{"formula": "an extra Na atom in amorphous Si4O5N2", "case": "charge +1, mean over cells", "xc": "r²SCAN", "remark": "a learned potential made the glass", "atoms-in-molecules charge of Na at the migration TS [e]": 0.92, "total spin moment at the transition state (TS) of the hop [Bohr magnetons]": 0, "distance from Na to its nearest atom at the transition state of migration [Å]": 2.38, "strain energy of the glass at the transition state of migration [eV]": 0.41}